Simulation summary

Crystal  Space group  Case  experimental value  Method  Result
Li₁₆Ba₃Te₁₁  P4/mmm, #123  -  -  r²SCAN+rVV10  density ρ 4.17 g/cc; ΔE vs. competing phases 21 meV per atom; cohesive energy (E_coh) 3.34 eV atom⁻¹
Mg₂Al₂C₂S  R-3m, #166  -  -  HSE06 hybrid DFT  calculated minimum vertical gap between the valence and conduction bands 3.61 eV
Co₂MnGe  Fm-3m, #225  (331) slab  -  r2SCAN meta-GGA  γ_surf 2.3 J m⁻²
CaCuMgVSe₄  Cmc2₁, #36  -  -  r2SCAN meta-GGA  mean atomic volume 21 Å³/atom
GaZrO₄  I4/mcm, #140  -  -  r2SCAN meta-GGA  mean atomic volume 11 Å³/atom
Y3V4Ni2  Fddd  -  -  r2SCAN meta-GGA  density ρ 5.90 g/cc; cohesive energy (E_coh) 4.43 eV atom⁻¹; total DOS at the Fermi energy 0.976 per eV per atom
Ba₃MgO₄  Pmmm, #47  -  -  r2SCAN meta-GGA  total magnetic moment per atom 0.0 μB per atom
Co₂Hf₂NbN₅  P2/m, #10  -  -  r2SCAN meta-GGA  E_f -1.1 eV atom⁻¹
Mn₂ZrO₄  P4₁22, #91  -  -  r²SCAN+U  shear modulus 51 GPa; tensile modulus 137 GPa
Mn₃Ge₇  Im-3m, #229  -  -  r2SCAN meta-GGA  maximum on-site magnetic moment 2.13 Bohr magnetons; magnetic polarization J 0.00 T; magnitude of the spin polarization at the Fermi level 0.00 %; E(lowest non-FM order) − E(FM) -66 meV per magnetic atom
Mn2W2O9  C2/c  -  -  r2SCAN meta-GGA  bulk elastic modulus 159 GPa
V₂NiCu  Cmme, #67  -  -  r2SCAN meta-GGA  calculated band gap 0.0 eV
ScRuMoO6  P21/c  -  -  r2SCAN meta-GGA  E_f -2.3 eV atom⁻¹
potassium cyanide (KCN)  C2, #5  -  KCN (I, Fm-3m): formation enthalpy = -113.47 kJ/mol (298.15 K, solution calorimetry)  r2SCAN meta-GGA  E_f -0.4 eV atom⁻¹
Pd₃Te₂  R32, #155  -  -  r2SCAN meta-GGA  bulk elastic modulus 86 GPa
ScPd₂Bi  Fm-3m, #225  -  -  r²SCAN+rVV10  E_f -0.7 eV atom⁻¹